Simulation summary

- TaV2MoS6 in R3, no. 146, pressurized to 5 GPa: TASK calculated electronic band gap 0.00 eV
- ordered Hf0.5Ti0.5IrCuGa in P-4m2, no. 115: DFT-LDA calculated electronic band gap 0.00 eV
- AlPSSe3 in P1, no. 1: OFR2 calculated electronic band gap 1.44 eV
- TiNb3 in Fm-3m: revTPSS calculated electronic band gap 0.00 eV
- Mo2TaVC4 in R-3m, no. 166: DFT (PBEsol) calculated electronic band gap 0.00 eV
- Sc2N in I41/amd, no. 141: HSE06 hybrid DFT calculated electronic band gap 0.00 eV
- Sr2SI2 in R-3m: B1WC calculated electronic band gap 3.96 eV
- Mo4CoP in I422, no. 97: HISS calculated electronic band gap 0.00 eV
- CaY4 in I4/m, no. 87: r2SCAN+SOC calculated electronic band gap 0.00 eV
- NiPSe in P3m1, no. 156, constrained to the NiPTe lattice: MS2 calculated electronic band gap 0.00 eV
- KScSe2 in R-3m, no. 166: rev-vdW-DF2 calculated electronic band gap 1.31 eV
- LiGaSTe in I212121, no. 24: HSE06 hybrid DFT calculated electronic band gap 3.01 eV
- MgPdO3 in P6322, no. 182: DD-PBE0 calculated electronic band gap 3.07 eV
- Ag2CdGeSeTe3 in Cm, no. 8, uniaxial [100] strain of +2%: HSE06 hybrid DFT calculated electronic band gap 0.60 eV
- TiMn2Ga in Fm-3m, no. 225, biaxial ε_∥ = +1.2%, (001) plane: PBEsol+DMFT calculated electronic band gap 0.00 eV
- Ba3W2O9 in R-3m: M06-SX calculated electronic band gap 4.74 eV
- Zn5SeTe4 in R3m: HSE06 hybrid DFT calculated electronic band gap 1.66 eV
- KInSiGeO6 in C2, no. 5: HSE06 hybrid DFT calculated electronic band gap 4.88 eV
- Ta4CuNiAl4 in Amm2: DFT (PBEsol) calculated electronic band gap 0.00 eV
- NaHgI3 in C2/m, no. 12: PBE0-1/3 calculated electronic band gap 3.70 eV
- InGeS3 in C2/m, no. 12: HSE06+D3(BJ) calculated electronic band gap 1.48 eV
- NaMnSb in P4/nmm, no. 129: WC calculated electronic band gap 0.71 eV
- PdAuPtSn2 in P3m1, no. 156, constrained to the PdAuNiSn2 lattice: HSE06 hybrid DFT calculated electronic band gap 0.00 eV
- Rh3NiGa2 in P-3m1, no. 164, +0.75% shear deformation between [0001] and [11-20]: HISS calculated electronic band gap 0.00 eV
- FeGaPb in F-43m, no. 216: HSE06 hybrid DFT (remark: not the ground state) calculated electronic band gap 0.00 eV
- Ga2AlSb3 in P3m1: LDA (VWN) (remark: doubtful: the gap is so narrow that the bands may be crossed or inverted) calculated electronic band gap 0.06 eV
- SbGaO3 in Pcca, no. 54: N12-SX calculated electronic band gap 2.97 eV
- Hf3TiCN3 in Amm2, no. 38: HSE06 hybrid DFT calculated electronic band gap 0.00 eV
- Ga2Al2N3Sb in Amm2, no. 38: HSE06 hybrid DFT calculated electronic band gap 0.00 eV
- TeBr3 in Cm, no. 8, pressurized to 1.5 GPa: LC-ωPBE calculated electronic band gap 7.27 eV
- BaAuP in I41md, no. 109: HISS+SOC calculated electronic band gap 0.18 eV
- SrAuAs in P-6m2, no. 187: vdW-DF-cx calculated electronic band gap 0.00 eV